| Crystal | Symmetry | Theory | Calculated band gap [eV] | measured |
|---|---|---|---|---|
| Mg3Sb2 | P-3m1 | PBEsol | 0.18 | band gap = 0.82 eV (0 K) |